DFT results

Co₆Nb₇ (R3̄m), ε_biax = -1% in the (0001) plane
functional: PBEsol
volume: 13.7 Å³ per atom